Calculated properties

According to BEEF-vdW, a neutral Ni-on-U antisite in UNi2Al3 (Cmmm) (36-atom cell, from the pure elements) (remark: doubtful: it includes the strain energy of another functional's geometry) has a defect formation energy of 2.80 eV. At the DFT-PBEsol level, neutral interstitial Ca in tetragonal CaIn₂Ga₂ (I4/mmm, tetragonal) (vs. pure elements, 25 atoms/cell) shows a defect formation energy of 1.00 eV. According to DFT-PBEsol, a neutral In-on-Al antisite in InGa2AlS6 (C2/c) (40-atom cell, from the pure elements) has a defect formation energy of 1.28 eV. At the DFT-r2SCAN level, a neutral Ga vacancy (site 3 of 3) in orthorhombic InGa₂As₃ (Pmm2, orthorhombic) (vs. pure elements, 24 atoms/cell) (remark: doubtful) shows a defect formation energy of 3.48 eV. At the DFT-HSE06 level, a neutral Ru vacancy (14-fold site) in tetragonal Ta₄WRu₃ (I4/mmm, tetragonal) (vs. pure elements, 32 atoms/cell) (remark: doubtful: it includes the strain energy of another functional's geometry) shows a defect formation energy of 2.12 eV. At the DFT-PBEsol level, a neutral Au vacancy (site 2 of 4) in trigonal Au₃CuSn₄ (P3̄m1, trigonal) (vs. pure elements, 48 atoms/cell) shows a defect formation energy of 0.57 eV. At the vdW-DF2 level, a neutral Al antisite on the Y site in B2 YAl (32-atom cell, Al-rich growth conditions) shows a defect formation energy of 0.07 eV. According to DFT-PBEsol, a neutral Hf vacancy (site 1 of 3) in Hf5ZrC2N4 (P-3m1) (36-atom cell, from the pure elements) has a defect formation energy of 2.89 eV.